First-principles data

Q: What does MACE-MPA-0 (machine-learned potential) give for La$_3$InO in #221 (in the Pr$_3$InO lattice)?
A: The G$_{VRH}$ is 39.26 GPa, the Hill Young's modulus E$_H$ is 100.5 GPa, the elastic tensor component C$_{11}$ is 131.5 GPa, the elastic tensor component C$_{12}$ is 48.39 GPa, the elastic tensor component C$_{44}$ is 37.80 GPa and the ν$_H$ is 0.280.

Task: estimate the PET-MAD-S 1.6 (machine-learned potential) result for Ag2BiSn in P-6m2.
Answer: G$_{VRH}$ 3.63 GPa, Hill Young's modulus E$_H$ 10.67 GPa, elastic tensor component C$_{11}$ 66.22 GPa, elastic tensor component C$_{12}$ 60.34 GPa, elastic tensor component C$_{13}$ 58.62 GPa and elastic tensor component C$_{33}$ 95.45 GPa

Task: estimate the PET-OMat-S (machine-learned potential) result for MnPt3 in Pm-3m (on the lattice of MnNi3).
Answer: G$_{VRH}$ 285.1 GPa, Hill Young's modulus E$_H$ 770.9 GPa, elastic tensor component C$_{11}$ 1098 GPa, elastic tensor component C$_{12}$ 750.5 GPa, elastic tensor component C$_{44}$ 397.5 GPa and ν$_H$ 0.352

Q: What does MACE-MPA-0 (machine-learned potential) give for CdZn$_6$O$_7$ in #44?
A: The G$_{VRH}$ is 36.56 GPa and the Hill Young's modulus E$_H$ is 99.58 GPa.

Q: What does LDA give for KMgSb in #129?
A: The G$_{VRH}$ is 16.91 GPa, the Hill Young's modulus E$_H$ is 42.33 GPa, the elastic tensor component C$_{11}$ is 63.59 GPa, the elastic tensor component C$_{12}$ is 10.58 GPa and the elastic tensor component C$_{13}$ is 16.55 GPa.

Q: What does PET-MAD-S 1.6 (machine-learned potential) give for Sc$_3$Ga$_2$AlN$_6$ in #156?
A: The G$_{VRH}$ is 64.64 GPa, the Hill Young's modulus E$_H$ is 171.1 GPa, the elastic tensor component C$_{11}$ is 261.0 GPa, the elastic tensor component C$_{12}$ is 111.8 GPa, the elastic tensor component C$_{13}$ is 119.9 GPa and the elastic tensor component C$_{33}$ is 231.5 GPa.

Task: estimate the EAM (force field) result for PdFe$_2$ in #71 (remark: doubtful: it relaxed to a cell whose proportions differ from the given one's by over 8%).
Answer: G$_{VRH}$ 61.09 GPa, Hill Young's modulus E$_H$ 164.6 GPa, ν$_H$ 0.347, v$_L$ (polycrystal) 5.197 km/s, aggregate shear-wave velocity V$_S$ 2.514 km/s and Debye temperature Θ$_D$ from the average sound velocity 362.5 K

Q: What does PET-OMat-S (machine-learned potential) give for Ca$_3$Ag$_3$P$_2$As in #174?
A: The G$_{VRH}$ is 38.14 GPa, the Hill Young's modulus E$_H$ is 95.37 GPa, the elastic tensor component C$_{11}$ is 113.7 GPa, the elastic tensor component C$_{12}$ is 39.59 GPa, the elastic tensor component C$_{13}$ is 38.39 GPa and the elastic tensor component C$_{33}$ is 112.6 GPa.

Q: What does MACE-MPA-0+D3(BJ) (machine-learned potential) give for GaAl$_2$B$_2$As$_5$ in #44?
A: The G$_{VRH}$ is 39.19 GPa, the Hill Young's modulus E$_H$ is 102.7 GPa, the ν$_H$ is 0.311, the empirically predicted hardness H$_V$ is 5.917 GPa, the v$_L$ (polycrystal) is 5.565 km/s and the aggregate shear-wave velocity V$_S$ is 2.915 km/s.

Q: What does MACE-MPA-0 (machine-learned potential) give for Pd$_8$In$_3$Bi in #187?
A: The G$_{VRH}$ is 21.25 GPa, the Hill Young's modulus E$_H$ is 60.06 GPa, the elastic tensor component C$_{11}$ is 165.6 GPa, the elastic tensor component C$_{12}$ is 127.6 GPa, the elastic tensor component C$_{13}$ is 63.96 GPa and the elastic tensor component C$_{33}$ is 194.6 GPa.

Task: estimate the PBEsol result for ScGaO$_3$ in #155.
Answer: G$_{VRH}$ 83.24 GPa, Hill Young's modulus E$_H$ 219.3 GPa, elastic tensor component C$_{11}$ 337.8 GPa, elastic tensor component C$_{12}$ 161.7 GPa and elastic tensor component C$_{13}$ 131.7 GPa

Task: estimate the PBE result for Na3LiBr4 in P-43m.
Answer: G$_{VRH}$ 3.48 GPa, Hill Young's modulus E$_H$ 9.69 GPa, elastic tensor component C$_{11}$ 17.48 GPa, elastic tensor component C$_{12}$ 13.83 GPa and elastic tensor component C$_{44}$ 5.34 GPa